With HSE06-D3(BJ)//r2SCAN+rVV10, we obtain for the etch step *Ga + *NH2 + HF(g) → *Ga-F + NH3(g) (HF turning NH2 into NH3) on GaN(10-10) facet whose top Ga atoms each carry one NH2 and whose top N atoms each carry one H (lateral cell size: 0.99 nm²) (remark: not checked against measurements; a barrierless path may exist; a higher saddle may lie on the way; the saddle covers only a later part of the step) an activation energy Ea referenced to the path's starting point of 0.60 eV and an E(TS) − E(separated reactants) of -0.50 eV.
Calculations on the reaction imidazole → C3H3N2* + H* (by C-H scission) on bare (111) face of copper (0.88 nm² periodic slab model) with r2SCAN+rVV10 (remark: this method missed its lab check on barriers) yield an Ea from the adsorbed state of 1.08 eV and an apparent barrier (transition state vs. separated reactants) of 0.05 eV.
Calculations on the ligand transfer F* + GaCl3 → Cl* + GaFCl2, which hands Cl to a top Al atom (originally bonded to 5 F) on α-AlF3(01-12) at its fivefold-coordinated site (in-plane supercell area: 1.92 nm2) with rev-vdW-DF2//r2SCAN+rVV10 (remark: r2SCAN+rVV10 missed its lab check on barriers; no saddle was found; the ligand ends on another atom) yield an intrinsic activation energy (relative to the adsorbed reactant) of 2.10 eV.
Calculations on the etch step (*O)3Si(CH3) + HCl(g) → (*O)2SiCl(CH3) + *OH (HCl breaking the Si-O back bond) on a-SiO2 surface at a coverage of 4.1 Si-CH3 nm⁻² (Si site with initial Si-O bond lengths of 1.61, 1.64 and 1.66 Å and Si-C of 1.84 Å, cleavage of the 1.66 Å bond, 1.45 nm² surface cell) with HSE06-D3(BJ)//r2SCAN+rVV10 (remark: r2SCAN+rVV10 missed its lab check on barriers; may include the release of crowding strain; one patch of a glass that a learned potential made; one site of one small amorphous model) yield an energy barrier from the adsorbed reactants to the transition state of 1.44 eV, an E(TS) − E(separated reactants) of 1.04 eV and a back-reaction barrier of 2.09 eV.
Calculations on the ligand transfer O* + MoF6 → O-MoF5* + F*, which hands F to a top Hf atom (originally bonded to 6 O) on bare monoclinic HfO2(-111) (1.31 nm² cell) with ωB97M-V//r2SCAN+rVV10 (remark: not checked against measurements; a higher saddle may lie on the way) yield an intrinsic activation energy (relative to the adsorbed reactant) of 0.17 eV, an energy of the transition state relative to the isolated reactants of -2.72 eV and a transition-state energy relative to the final state, ETS − EFS of 0.40 eV.
Calculations on the reaction GeH4(g) + Cl* → H* + GeH3Cl(g) (exchange with a surface group; the two bonds swap partners) at a surface Si atom on chlorine-terminated Si(001)-2×1 surface, in-plane strain −3.0% (positive = tensile) (2.22 nm² simulation cell) with ωB97M-V//r2SCAN+rVV10 with a CCSD(T) cluster correction (remark: not checked against measurements) yield an activation barrier from the adsorbed state of 1.92 eV, an apparent activation energy (TS relative to the separated reactants) of 1.76 eV and a reverse barrier from the adsorbed products of 1.43 eV.
With RPBE//r2SCAN+rVV10, we obtain for the reaction Si2H6(g) → Si2H5* + H* (dissociative adsorption; Si2H5 goes to the Ge atom and H to the Si atom) at neighbouring atoms of two dimers in one row (bare Si and bare Ge) on bare silicon (001) wafer surface, 2×1 reconstructed (2.36 nm² simulation cell) (remark: r2SCAN+rVV10 missed its lab check on barriers; a state with two lone dangling bonds may have a lower, spin-polarized form) an activation barrier from the adsorbed state of 0.39 eV, an apparent activation energy (TS relative to the separated reactants) of 0.55 eV, a reverse barrier height Eb,rev of 1.47 eV and an energetic span of the reaction path (largest rise from any state to a later one) of 0.55 eV.
Calculations on the reaction PH3(g) + CH3* → PH2* + CH4(g) (exchange with a surface group; the molecule's H atom bonds to the surface group's C atom, and the rest of the molecule stays on the surface) at a surface Ga atom on otherwise uncovered (110) surface of GaAs (adjacent As-H group, surface supercell of 1.35 nm²) with ωB97M-V//r2SCAN+rVV10 (remark: not checked against measurements) yield an activation barrier from the adsorbed state of 1.43 eV, an apparent activation energy (TS relative to the separated reactants) of 0.56 eV and a reverse barrier from the adsorbed products of 1.49 eV.
Calculations on the reaction B-O + NH3 → B-NH2 + H-O of one molecule with one B-O bond in borophosphosilicate glass with three B and two P to 14 Si (modelled as Si28B6P4O75) (at one 1.35 Å bond picked as typical, with the attacked B bonded to 3 O, and the leaving O to 1 B and 1 Si at an angle of 149° to the bond) with r2SCAN+rVV10 (remark: barely checked against measurements; the glass is a bond-switching model; other bonds change too; probably about 0.2 eV too low, to judge by coupled cluster on molecules; includes the molecule's move from another atom, where it may react more easily) yield an activation energy Ea from the lowest-energy pre-reaction state at the bond of 1.76 eV.
With r2SCAN+rVV10, we obtain for the reaction B2H6(g) → BH3* + BH3(g) (dissociative adsorption) at the two atoms of one dimer (bare Si and bare Si) on Si(001)-2×1 with H background coverage around the reaction site and one Ga atom just beneath that site (2.36 nm² simulation cell) (remark: this method missed its lab check on barriers; a lower path may exist; no saddle was found) an activation barrier from the adsorbed state of 1.53 eV and an energetic span of the reaction path, desorption included (largest rise from any state to a later one) of 1.53 eV.
Calculations on the reaction Si2H6(g) → SiH3* + SiH3* (dissociative adsorption; the two halves go to facing atoms of two dimer rows) at whichever two nearby dimer atoms give the lowest path (bare Ge and bare Ge) on clean Ge(001)-2×1, strained by +1.5% in its plane (2.64 nm² cell) with rev-vdW-DF2//r2SCAN+rVV10 (remark: r2SCAN+rVV10 missed its lab check on barriers; a lower path may exist) yield an activation barrier from the adsorbed state of 0.98 eV, an apparent activation energy (TS relative to the separated reactants) of 0.54 eV and an energetic span of the reaction path (largest rise from any state to a later one) of 0.98 eV.
With rev-vdW-DF2//r2SCAN+rVV10, we obtain for the reaction Hf(NMe2)4 → Hf(NMe2)3* + NMe2* (Hf(NMe2)4 = tetrakis(dimethylamido)hafnium) on amorphous Ta2O5 with 4.7 OH per nm² (1.27 nm² cell) (remark: r2SCAN+rVV10 missed its lab check on barriers; crowded by its periodic images; one patch of a glass that a learned potential made; the slab has a lower form) an Ea from the adsorbed state of 0.18 eV and an apparent barrier (transition state vs. separated reactants) of -1.65 eV.
With r2SCAN+rVV10, we obtain for the reaction MoO2Cl2 → MoO2Cl* + Cl* at a full inhibitor layer of acetic acid (bound by AcOH + OH* → C2H3O2* + H2O; 5.7 per nm²) on model of the native oxide film on cobalt, wurtzite CoO(0001) with bridging OH at a surface density of 5.7 nm⁻² (1.40 nm² periodic slab model) (remark: not checked against measurements; from a constrained structure, not a true saddle; its electronic state is in doubt) an Ea from the adsorbed state of 0.85 eV.
Calculations on the reaction [C4H7O]* + Ru(PhEt)(Et-chd) → [C4H7O]Ru(PhEt)* + Et-chd (Ru(PhEt)(Et-chd) = (1-ethyl-1,4-cyclohexadiene)(ethylbenzene)ruthenium) at a full inhibitor layer of butanal (bound by butanal → C4H7O* + ½ H2; 5.6 per nm²) on TiN (100), bare (1.78 nm² periodic slab model) with optB88-vdW//r2SCAN+rVV10 (remark: not checked against measurements; from a constrained structure, not a true saddle; its electronic state is in doubt) yield an Ea from the adsorbed state of 5.14 eV.
With HSE06-D3(BJ)//r2SCAN+rVV10 with a ωB97M-V cluster correction, we obtain for the etch step (*N)3Si(NH2) + HF(g) → (*N)3SiF + NH3(g) (HF replacing NH2, with a neighbouring group of the surface as the proton's relay) on β-phase Si3N4 (10-10) surface functionalized with NH2 at 4.5 groups/nm² and NH at 4.5 groups/nm² (lateral cell size: 1.32 nm²) (remark: r2SCAN+rVV10 missed its lab check on barriers; a higher saddle may lie on the way; the saddle covers only part of the step) an energy barrier from the adsorbed reactants to the transition state of 0.61 eV, an E(TS) − E(separated reactants) of -0.16 eV and a reverse barrier from the adsorbed products of 1.29 eV.
With ωB97M-V//r2SCAN+rVV10 with a CCSD(T) cluster correction, we obtain for the reaction SiCl2(g) + H* → SiHCl2* (insertion in a surface bond) at a surface C atom at a step's edge on H-covered 4H-SiC(0001) with bilayer steps (2.62 nm² cell) (remark: not checked against measurements) an activation barrier from the adsorbed state of 2.31 eV, an apparent activation energy (TS relative to the separated reactants) of 1.85 eV, a reverse barrier height Eb,rev of 3.19 eV and an energetic span of the reaction path (largest rise from any state to a later one) of 2.31 eV.
Calculations on the reaction O-H* + Hf(MeCp)2Me(OMe) → O-Hf(MeCp)2(OMe)* + CH4 (Hf(MeCp)2Me(OMe) = methoxo(methyl)bis(methylcyclopentadienyl)hafnium) on hydroxylated monoclinic ZrO2(-111), with 4.5 bridging OH per nm² (1.33 nm² cell) with HSE06-D3(BJ)//r2SCAN+rVV10 (remark: r2SCAN+rVV10 missed its lab check on barriers; includes a rearrangement of the surface; other bonds change too) yield an Ea from the adsorbed state of 0.69 eV.
With r2SCAN+rVV10, we obtain for the etch step *RuO2F + *F → RuO2F2(g) (the Ru is an adatom, and takes F from the terrace) on Ru(0001) with 4.0 F/nm² on the terrace (in-plane supercell area: 1.01 nm2) (remark: not checked against measurements; a higher saddle may lie on the way; a structure isn't fully relaxed; the path was followed in a higher electronic state) an activation energy barrier of 0.78 eV and a reverse barrier from the adsorbed products of 0.30 eV.
Calculations on the etch step HF(g) → F (on 1 In and 1 Zn) + H (on 1 O) (HF splitting its H-F bond, starting over In and O) on adsorbate-free amorphous InGaZnO4 (in-plane supercell area: 1.16 nm2) with r2SCAN+rVV10 (remark: not checked against measurements; no saddle was found; one patch of a glass that a learned potential made; the barrier from the intact adsorbed state is unknown) yield an energy barrier from the start of the reaction path of 0.00 eV.
Calculations on the reaction N-AlMe2* + H → N-AlMe* + CH4 (ligand's removal by a hydrogen atom; following N-H* + AlMe3 → N-AlMe2* + CH4; the grafted Al is bonded to one N and one NH2 of the surface) on AlN(10-10) with full NH2 coverage of the surface Al sites and full H coverage of the surface N sites (one per site) (0.93 nm² simulation cell) with ωB97M-V//r2SCAN+rVV10 (remark: not checked against measurements) yield an activation barrier from the adsorbed state of 1.01 eV, an apparent activation energy (TS relative to the separated reactants) of 0.97 eV and a reverse barrier from the adsorbed products of 2.10 eV.
With r2SCAN+rVV10, we obtain for the reaction O-H* + HfCp(OMe)3 → O-Hf(OMe)3* + CpH (HfCp(OMe)3 = (cyclopentadienyl)trimethoxohafnium) on a-MoO3 surface (4.1 OH nm⁻²) representing the native oxide of molybdenum (1.46 nm² periodic slab model) (remark: this method missed its lab check on barriers; includes a rearrangement of the surface; one patch of a glass that a learned potential made) an Ea from the adsorbed state of 1.08 eV.
With r2SCAN+rVV10, we obtain for the ligand transfer F* + AlCl(CH3)2 → CH3* + AlFCl(CH3), which hands CH3 to a top Zn atom (originally bonded to 5 F) on ZnF2(110) (1.65 nm² cell) (remark: this method missed its lab check on barriers; a higher saddle may lie on the way) an intrinsic activation energy (relative to the adsorbed reactant) of 0.04 eV, an energy of the transition state relative to the isolated reactants of -2.20 eV, a reverse barrier from the adsorbed products of 0.00 eV and an effective barrier including desorption, defined as the largest rise from any state to a later state of 2.56 eV.
With r2SCAN+rVV10, we obtain for the reaction Ru(dmbd)(CO)3 → C9H9O3Ru* + H* (by C-H scission; Ru(dmbd)(CO)3 = tricarbonyl(2,3-dimethylbutadiene)ruthenium) on bare (111) face of platinum (1.07 nm² periodic slab model) (remark: this method missed its lab check on barriers; its electronic state is in doubt; the adsorbed molecule has a nearly broken bond) an Ea from the adsorbed state of 0.53 eV.
With rev-vdW-DF2 on r2SCAN+rVV10 geometries, we obtain for the reaction Si-C + H2O → Si-OH + H-C of one molecule with one Si-C bond in a-SiBCN (8 at.% H, Si28B24N54C8H10 supercell) (one site chosen for a low TS energy: bond length 1.82 Å, Si under attack bound to 3 N and 1 C, departing C bound to 1 B and 2 Si at 106° and 133° from the bond) (remark: barely checked against measurements; the glass is a bond-switching model; other bonds change too; this glass's gap and easiest reactions may be those of defects; probably about 0.2 eV too low, to judge by coupled cluster on molecules; the attacked bond doesn't fully break) an activation energy Ea from the lowest-energy pre-reaction state at the bond of 0.66 eV.
With HSE06-D3(BJ)//r2SCAN+rVV10, we obtain for the etch step *Al + *OH + HCl(g) + H2O(g) → *Al-Cl + H2O(g) + H2O(g) (HCl turning OH into H2O, with H2O as the proton's relay) on amorphous Al2O3 (7.2 OH/nm²) (in-plane supercell area: 1.11 nm2) (remark: not checked against measurements; a barrierless path may exist; a higher saddle may lie on the way; one patch of a glass that a learned potential made; other bonds change too; the saddle covers only a later part of the step; the saddle may be that of another motion; the surface is metastable, as it has a lower form) an activation barrier from an intermediate of 0.12 eV, an energy of the transition state relative to the isolated reactants of -1.39 eV and an effective barrier including desorption, defined as the largest rise from any state to a later state of 1.12 eV.
Calculations on the reaction N-H* + SiH4 → N-SiH3* + H2 on a-Si2N2O with mixed termination (1.7 NH2 + 3.4 OH + 3.4 NH per nm²) (1.18 nm² periodic slab model) with rev-vdW-DF2//r2SCAN+rVV10 (remark: r2SCAN+rVV10 missed its lab check on barriers; its edge-sharing tetrahedra may be unusually reactive; one patch of a glass that a learned potential made; the slab has a lower form) yield an Ea from the adsorbed state of 1.45 eV and an apparent barrier (transition state vs. separated reactants) of 1.20 eV.
Calculations on the reaction InMe3 → InMe2* + Me* (InMe3 = trimethylindium) at a full inhibitor layer of aniline (bound by aniline → C6H6N* + ½ H2; 2.6 per nm²) on bare (110) face of molybdenum (1.54 nm² periodic slab model) with rev-vdW-DF2//r2SCAN+rVV10 (remark: not checked against measurements; an unconfirmed saddle; its electronic state is in doubt) yield an Ea from the adsorbed state of 1.92 eV.
Calculations on the etch step *AlF + *F → AlF2(g) (the Al is an adatom, and takes F from the terrace) on RuAl(110) surface carrying 4.0 F atoms per nm² on its terrace (in-plane supercell area: 1.00 nm2) with RPBE//r2SCAN+rVV10 (remark: not checked against measurements; a higher saddle may lie on the way; its electronic state is in doubt; r2SCAN+rVV10's magnetism here may be an artefact) yield an activation energy barrier of 0.11 eV and a reverse barrier from the adsorbed products of 0.58 eV.